Ga2Al2P3Sb [P3m1, no. 156], substitutional Ge on the Al site (GeAl) (next to 3 P and 1 Sb), x_Ge = 12.5% by PBE0 (remark: doubtful: the moment doesn't fit the electron count, so bands are partly filled on this k-mesh) -> M_tot per cell 0.500 Bohr magnetons, maximum local spin moment 0.042 Bohr magnetons
Li2HOCl [P4mm], neutral H vacancy, 40-atom cell by DFT (LDA) -> theoretical largest gap near E_F 4.530 eV, theoretical energy separation between the highest filled and lowest empty states 0.410 eV